{"compound": "V12IrGe3", "space_group": "Pmmm", "method": "r2SCAN", "calculated band gap [eV]": 0.00}
{"compound": "Pb3GaCl7", "space_group": "C2/m", "method": "HSE06", "calculated band gap [eV]": 4.00}
{"compound": "Ag2MnV2Se6", "space_group": "C2/m", "method": "r2SCAN", "calculated band gap [eV]": 0.00}
{"compound": "WFe4Pd", "space_group": "F-43m", "method": "HSE06", "calculated band gap [eV]": 0.00}
{"compound": "Y5Ir2Sb", "space_group": "I4/mcm", "method": "r2SCAN", "calculated band gap [eV]": 0.00}
{"compound": "Cs4Np3O10", "space_group": "I4/mmm", "method": "r2SCAN+U", "calculated band gap [eV]": 0.55}
{"compound": "Ca8AuSn2", "space_group": "C2/m", "method": "r2SCAN", "calculated band gap [eV]": 0.00}
{"compound": "CaMnGeO4", "space_group": "Pnma", "method": "HSE06", "calculated band gap [eV]": 3.45}
{"compound": "Sr2Pt4CuAs3", "space_group": "P-4m2", "method": "r2SCAN", "calculated band gap [eV]": 0.00}
{"compound": "ZnAl2Te2Se2", "space_group": "C2", "method": "r2SCAN+rVV10", "calculated band gap [eV]": 1.93}
{"compound": "Ta2Se3S", "space_group": "P-1", "method": "HSE06", "calculated band gap [eV]": 0.00}
{"compound": "CsSc3(SeO3)2F6", "space_group": "P-3m1", "method": "HSE06", "calculated band gap [eV]": 6.05}
{"compound": "NdCu2Ge2", "space_group": "I4/mmm", "method": "r2SCAN", "remark": "4f levels left out", "calculated band gap [eV]": 0.00}
{"compound": "MgAu2Ge", "space_group": "P2_1/m", "method": "r2SCAN", "calculated band gap [eV]": 0.00}
{"compound": "C12H8CuN5S2", "space_group": "P-1", "method": "r2SCAN+rVV10", "calculated band gap [eV]": 2.08}
{"compound": "Ce3MgAlS7", "space_group": "P6_3", "method": "HSE06", "calculated band gap [eV]": 3.18}